Calculated properties

[DFT-r2SCAN] Cu₄MgNb₂Te₈ [C222], temperature: 300: c-axis lattice thermal conductivity at 300 K from the Boltzmann transport equation with r2SCAN = 3.99 W/m·K
[r²SCAN+U] bilayer Ruddlesden–Popper La₃Ni₂O₇ [Cmcm]: shear modulus G = 66 GPa, elastic modulus (E) = 173 GPa
[DFT-HSE06] Cu₆Cr₃RhMo₄O₂₄ [C2/c]: calculated band gap E_g = 1.83 eV
[DFT-HSE06] BeCd₂ZnAs₈ [P1̄]: calculated band gap E_g = 0.95 eV